First-principles data

Formula; Symmetry; Method; Remark; Result
copper manganese tantalum sulfide (Cu6MnTaS8); P-4m2, #115; r2SCAN; -; "quadrupole coupling size (Ta) 91.1 MHz; highest NQR line (Ta) 19.5 MHz"
barium strontium copper germanide (BaSrCu2Ge2); P-3m1, #164; r2SCAN; metallic, and in good metals electrons carry most of the heat; "bulk over shear modulus 2.22; longitudinal sound speed 3.95 km/s; transverse sound speed 2.09 km/s; mean sound speed 2.34 km/s; Debye temperature 240 K; minimum lattice thermal conductivity 0.53 W/(m K)"